Computed values

Crystal  Symmetry  System  Theory  Result  lab value
BiO3Ru  No. 161  pressurized to 5 GPa  PBEsol  stiffness matrix element C33 274.3 GPa; stiffness matrix element C44 94.61 GPa; polycrystalline Poisson's ratio ν (Hill average) 0.358; longitudinal sound speed in the polycrystalline material 5.465 km s⁻¹; transverse sound velocity v_t of the polycrystalline aggregate 2.568 km s⁻¹; Θ_D (elastic) 381.4 K  -
W  -  -  r2SCAN  N(E) within ~0.2 eV of E_F 0.392 states/eV per atom; average electron speed at the Fermi level 8.738 10⁵ m/s; G_VRH 159.1 GPa; isotropic Young's modulus in the Voigt–Reuss–Hill (VRH) scheme 411.7 GPa; stiffness matrix element C11 570.5 GPa; stiffness matrix element C12 213.3 GPa  shear modulus = 153 GPa (bcc), Young's modulus = 410 GPa (bcc), C11 = 501 GPa (bcc), C12 = 205 GPa (bcc)